Computed values

1. GaAl2As3 (P3m1): WC hole effective mass (harmonic mean over directions) 0.164 mₑ
2. FITeZr (R3m, #160): HISS me* 0.96 mₑ
3. BLi (P6₃/mmc, #194), constrained to the RhB lattice: PBEsol average nearest-neighbor distance 2.117 angstrom, average nearest-neighbor distance at the 6-coordinate Li site 2.191 angstrom
4. As₄Ba₂In₂Sr (C2/m, #12), under biaxial strain of +1.6% in the (001) plane: HSE06 a 17.02 angstrom, b 4.422 angstrom, lattice parameter c 7.826 angstrom, density ρ 5.316 g/cc, average nearest-neighbor distance 2.861 angstrom, shortest In–neighbor distance in the first coordination shell 2.602 angstrom
5. MgAgAlSe3 (Cc): HSE06 calculated electronic band gap 2.4 eV
6. Co₂IrRhZr₄ (Amm2, #38): BEEF-vdW (remark: doubtful: it includes the strain energy of another functional's geometry) ΔEf -0.5 eV per atom
7. C₈H₂₁NO₄Se (P-1, #2): r2SCAN+D3(BJ) (remark: doubtful) hole effective mass (harmonic mean over directions) 3.360 mₑ
8. Ba₂GeTe₃ (P-3m1, #164): PBEsol elastic stiffness constant C13 31.07 GPa, elastic stiffness constant C33 58.91 GPa, elastic stiffness constant C44 33.32 GPa, polycrystalline Poisson's ratio ν (Hill average) 0.270, polycrystalline longitudinal elastic wave velocity vl 3.413 km/s, polycrystalline shear wave velocity 1.915 km/s
9. ordered Mo₀.₅W₀.₅B₂ (R-3m, #166), R-3m atomic arrangement with 0% mixed pairs: r²SCAN near-Fermi-level density of states (DOS, window half-width ≈ 0.4 eV) 0.275 states/eV per atom, energy measured from that of the R-3m ordering with an unlike-pair fraction of 14% 1.203 meV atom⁻¹
10. Lu₃O₃Sb (C2/m, #12): PBEsol (remark: doubtful: the gap is so narrow that the bands may be crossed or inverted) calculated minimum direct band gap 0.750 eV
11. Co₆Cu₂IrRu₆ (Cm, #8), -1.6% [001] uniaxial strain: r²SCAN (remark: not the ground state) cell volume per atom 13 Å³/atom
12. Ca₂Cl₆Pb (P-31m, #162): HSE06+BSE electron–hole binding energy of the lowest direct excitonic state 0.989 eV, EX (lowest bright state) 4.110 eV, n_BSE(589 nm) 1.976